pair of neutral O and Co atoms in vacuum, b = 0 trajectory on the lowest electronic state found, as a function of relative translational energy
functional: scalar-relativistic r2SCAN
remark: not checked against measurements
minimum internuclear distance at a collision energy of 300 eV: 0.548 Å
minimum internuclear distance at a collision energy of 1000 eV: 0.3793 Å
minimum internuclear distance at a collision energy of 3000 eV: 0.2362 Å

Sn-site Ge in free-standing 1T-SnSe2 single layer
functional: hybrid DFT (HSE06)
remark: not checked against measurements
formation energy when neutral (from diamond-structure Ge and α-Sn): 0.90 eV

an O vacancy near the interface of monoclinic ZrO2(001) on amorphous SiO2, 5.9 Å into the monoclinic ZrO2 from interface 1, at a site bonded to 3 Zr
functional: DFT (r2SCAN)
remark: one site in one model; the same calculation in HSE06 missed its lab check
+2/+1 transition energy with respect to the valence-band top of monoclinic ZrO2: 2.82 eV
+1/0 transition energy with respect to the valence-band top of monoclinic ZrO2: 3.35 eV

the 180° domain wall on (11-20) in R3c LiTaO3, the Y wall, at -3% biaxial strain across the polar axis
functional: r2SCAN+rVV10
remark: not checked against measurements
σ_DW: 101.1 mJ/m²
domain-wall motion barrier per unit wall area: 55.1 mJ/m²
lattice depinning field of the domain wall moving as a whole, 0 K: 7.1 MV/cm
change in polarization across the domain wall: 138.2 μC cm⁻²
dilation across the domain wall: 1 pm
largest Bloch-like polar displacement in the wall: 0.05 Å

SiH(NMe2)3 adsorbed on bare cubic TaN(100), distorted, molecular adsorbate, areal density 0.65 nm⁻²
functional: vdW-DF2
remark: the same calculation in r2SCAN+rVV10 missed its lab check; the thin slab distorts; the surface is metastable, as it has a lower form
adsorption energy (negative if bound): -1.37 eV

NaCl-type Al0.75Sc0.25N with magnesium substituting for 2.08% of the cations and oxygen for 2.08% of the anions, 0 GPa, Al35Sc12MgN47O quasirandom supercell, single configuration
functional: DFT (r2SCAN)
remark: not checked against measurements
a-axis lattice constant: 4.180 Å

RuO(OH)* + H* → RuO* + H2O* on Al-terminated RuAl(100)
functional: harmonic transition-state theory on r2SCAN+rVV10//rev-vdW-DF2
remark: the same calculation in rev-vdW-DF2 missed its lab check on barriers; a lower path, on which other bonds change too, may exist; only an estimate, as no saddle converged
base-10 logarithm of the per-site forward rate constant in s⁻¹ at 200 °C and unit coverages: -0.2
base-10 logarithm of the per-site forward rate constant in s⁻¹ at 300 °C and unit coverages: 2.1
base-10 logarithm of the per-site forward rate constant in s⁻¹ at 400 °C and unit coverages: 3.8

B2 CuY, cell and coordinates from the r²SCAN meta-GGA
functional: DFT-PBEsol
average Fermi velocity: 6.10 ×10⁵ m/s